Calculated properties

At the PBEsol level, the band of the skeletal bend at C bonded to two C and four Ru (mixed with the antisymmetric Ru-C stretch of C bonded to two C and four Ru; antisymmetric Ru-C stretch of CH bonded to two C and two Ru; one mode per cell) at the reacting site after the step RuCp2 → C10H9Ru* + H* (RuCp2 dissociates at a C-H bond of a ring) on pristine Ru(0001) (in-plane cell area of 1.0 nm²) (remark: such values missed their lab check in r2SCAN+rVV10; the product may have lower forms) shows a harmonic frequency ω of 527 1/cm. At the r2SCAN level, vacancy-mediated migration of potassium in IrO2 [P4_2/mnm, #136] (replacing iridium, with an iridium-site vacancy as its partner) (remark: this method missed its lab check; a structure wasn't relaxed in its final electronic state; an upper bound) shows a Q at fixed vacancy concentration of 4.14 eV.